Formula & System & Functional & Remark & Result \\
\hline
amorphous Ga$_2$O$_3$ & O atom (bonded to 3 Ga; 2.98 Å from the defect) at interstitial H (charge -1; as H on metal; nearest metals Ga at 1.6 Å, Ga at 2.5 Å, Ga at 3.0 Å, Ga at 3.2 Å and Ga at 3.3 Å) & LAK on r2SCAN geometries & such values missed their lab check; a learned potential made the glass; usually not the lowest form at this charge; includes a lasting rearrangement of the glass & oxygen-17 quadrupolar coupling C_Q 5.05 MHz \\
amorphous GaZnO_x (Ga/Zn = 1/1) & O atom (bonded to 1 Ga and 2 Zn; 3.96 Å from the defect) at an O vacancy holding one H (charge +1; as H on metal; the missing O was bonded to 3 Ga; nearest metals Ga at 1.9 Å, Ga at 2.4 Å, Ga at 2.8 Å, Zn at 2.9 Å and Zn at 3.4 Å) & r2SCAN meta-GGA & such values missed their lab check; a learned potential made the glass & oxygen-17 quadrupolar coupling C_Q 5.09 MHz; quadrupolar asymmetry 0.13 \\
amorphous InGaZnO_x (In/Ga/Zn molar ratio 3/2/1) & O atom (bonded to 1 In and 2 Ga; 3.29 Å from the defect) at interstitial H (charge -1; as a hydroxyl; nearest metals In at 2.6 Å, In at 2.6 Å, Ga at 2.7 Å, In at 2.7 Å and Ga at 3.0 Å) & HSE06 on r2SCAN geometries & such values missed their lab check; a learned potential made the glass; it may ionize in a larger cell; metals trap two of the electrons, and in HSE06 such forms are almost never as stable as charge +1 & oxygen-17 quadrupolar coupling C_Q 5.20 MHz \\
amorphous InGaO_x (In/Ga = 1/5) & O atom (neighbours Ga at 1.85 Å (which has 4 O), Ga at 1.90 Å (5 O), In at 2.10 Å (6 O); 2.37 Å from the defect) at an O vacancy (charge +2; the missing O was bonded to 1 In and 2 Ga; nearest metals In at 2.3 Å, Ga at 2.5 Å, Ga at 2.9 Å, Ga at 3.1 Å and Ga at 3.3 Å) & r2SCAN meta-GGA & such values missed their lab check; a learned potential made the glass; includes a lasting rearrangement of the glass & oxygen-17 quadrupolar coupling C_Q 5.32 MHz; quadrupolar asymmetry 0.80 \\
amorphous InGaZnO_x (In/Ga/Zn molar ratio 2/1/3) & O atom (bonded to 2 In, 1 Ga and 1 Zn; 3.15 Å from the defect) at an O vacancy (charge 0; the missing O was bonded to 2 In and 2 Zn; nearest metals In at 1.3 Å, Zn at 2.1 Å, In at 2.4 Å, Zn at 3.1 Å and Zn at 3.1 Å) & r2SCAN meta-GGA & such values missed their lab check; a learned potential made the glass & oxygen-17 quadrupolar coupling C_Q -2.59 MHz; quadrupolar asymmetry 0.63 \\
amorphous InGaZnO_x (In/Ga/Zn molar ratio 1/4/1) & O atom (bonded to 3 Ga; 2.22 Å from the defect) at an O vacancy holding two H (charge +2; as one H on metal and a hydroxyl; the missing O was bonded to 1 In, 1 Ga and 1 Zn; nearest metals Ga at 2.0 Å, In at 2.2 Å, Zn at 2.2 Å, Ga at 3.2 Å and Ga at 3.8 Å) & r2SCAN meta-GGA & such values missed their lab check; a learned potential made the glass & oxygen-17 quadrupolar coupling C_Q 4.45 MHz; quadrupolar asymmetry 0.56 \\
amorphous In-Ga-Zn oxide (In:Ga:Zn = 2:1:2) & O atom (bonded to 2 In and 1 Ga; 3.27 Å from the defect) at interstitial H (charge +1; as a hydroxyl; nearest metals Zn at 2.4 Å, In at 2.7 Å, In at 2.7 Å, In at 2.8 Å and Zn at 2.9 Å) & LAK on r2SCAN geometries & such values missed their lab check; a learned potential made the glass & oxygen-17 quadrupolar coupling C_Q 4.45 MHz \\
non-crystalline InGaZnO$_4$ formed by cooling at 3 kelvin per picosecond & O atom (bonded to 1 In, 2 Ga and 1 Zn; 3.37 Å from the defect) at an O vacancy with one H 3.6 Å away (charge -1; as H on metal; the missing O was bonded to 2 In and 1 Zn; the metals nearest to the vacant site are Zn at 1.4 Å, Ga at 1.5 Å, In at 2.4 Å, Zn at 2.9 Å and Zn at 3.5 Å) & HSE06 on r2SCAN geometries & such values missed their lab check; a learned potential made the glass; metals trap two of the electrons, and in HSE06 such forms are almost never as stable as charge +1 & oxygen-17 quadrupolar coupling C_Q -2.28 MHz \\
amorphous InZnO_x (In/Zn = 5/1) & O atom (neighbours Zn at 1.99 Å (which has 4 O), In at 2.10 Å (5 O), In at 2.20 Å (5 O), In at 2.38 Å (5 O); 3.97 Å from the defect) at an O vacancy (charge +2; the missing O was bonded to 4 In; nearest metals In at 2.2 Å, In at 2.2 Å, In at 2.4 Å, In at 2.4 Å and In at 3.0 Å) & LAK on r2SCAN geometries & such values missed their lab check; a learned potential made the glass & oxygen-17 quadrupolar coupling C_Q -1.71 MHz; quadrupolar asymmetry 0.06 \\
amorphous GaZnO_x (Ga/Zn = 1/5) & O atom (neighbours Ga at 1.80 Å (which has 3 O), Zn at 2.06 Å (4 O), Zn at 2.11 Å (4 O), Zn at 2.16 Å (4 O); 2.41 Å from the defect) at an O vacancy (charge +2; the missing O was bonded to 2 Ga and 1 Zn; nearest metals Ga at 1.9 Å, Zn at 2.2 Å, Zn at 3.3 Å, Zn at 3.5 Å and Zn at 3.5 Å) & HSE06 on r2SCAN geometries & such values missed their lab check; a learned potential made the glass; includes a lasting rearrangement of the glass & oxygen-17 quadrupolar coupling C_Q 4.93 MHz; quadrupolar asymmetry 0.57 \\
amorphous InGaZnO_x (In/Ga/Zn molar ratio 1/3/6) & O atom (bonded to 1 In, 1 Ga and 1 Zn; 3.83 Å from the defect) at an O vacancy holding one H (charge +1; as H on metal; the missing O was bonded to 1 In, 1 Ga and 2 Zn; nearest metals Zn at 1.9 Å, Zn at 2.0 Å, Ga at 2.4 Å, In at 2.4 Å and Zn at 2.9 Å) & r2SCAN meta-GGA & such values missed their lab check; a learned potential made the glass & oxygen-17 quadrupolar coupling C_Q 5.38 MHz; quadrupolar asymmetry 0.33 \\
amorphous InZnO_x (In/Zn = 1/1) & O atom (bonded to 3 In; 2.45 Å from the defect) at interstitial H (charge -1; as a hydroxyl; nearest metals In at 2.6 Å, In at 2.7 Å, In at 3.2 Å, In at 3.2 Å and In at 3.4 Å) & r2SCAN meta-GGA & such values missed their lab check; a learned potential made the glass; it may ionize in a larger cell; metals trap two of the electrons, and in HSE06 such forms are almost never as stable as charge +1 & oxygen-17 quadrupolar coupling C_Q -3.31 MHz; quadrupolar asymmetry 0.63 \\